Computed values

r2SCAN with spin–orbit coupling predicts that C4H8Cl4N3O2P3 (Cc) has a valence spin splitting of 0.00 meV and a conduction spin splitting of 1 meV.

r2SCAN with spin–orbit coupling gives C₅H₄N₂O₄Zn (P2₁/c) a valence spin splitting of 0.00 meV, a valence spin splitting coefficient α of 0.00 eV Å, a conduction spin splitting of 0.00 meV and a conduction spin splitting coefficient α of 0.00 eV Å.

r2SCAN with spin–orbit coupling gives Li₄CaB₁₀O₁₆(OH)₄ (Pnc2) a valence spin splitting of 0.00 meV and a conduction spin splitting of 0.00 meV.

r2SCAN with spin–orbit coupling predicts that LiMgSeI (R3m) has a valence spin splitting of 0.00 meV and a conduction spin splitting of 0.00 meV.